Simulation summary

With r2SCAN, we obtain for interstitial O at the asymmetric 61.9° grain boundary (1 -5 5)/(-7 -1 1) (Σ17) in bcc Mo (site ranked 2 of 60 from the most stable by a learned potential, 0.71 solute atoms per nm²) a shortest O-Mo distance of 2.08 Å, a Bader charge of the O solute of -1.27 e and a Voronoi volume of the O solute of 11.6 Å³. Calculations on substitutional Li on the In site (Li_{In}) in ZnInGaO4 [R3m, rhombohedral] (ordered cell, q = -2, no phonon-electron scattering, n_def = 1e20 cm⁻³, isotropic average) with HSE06 (partly with r2SCAN force constants) + T-matrix and Boltzmann transport (remark: the same calculation in r2SCAN missed its lab check on dopants that give free carriers; the defect's scattering is probably a little low; the real, disordered material conducts heat much less well; rough, as an atom is too loosely held to be harmonic) yield a lattice thermal conductivity at 300 K (with only the defect's force-constant change) of 18.0 W/(m K).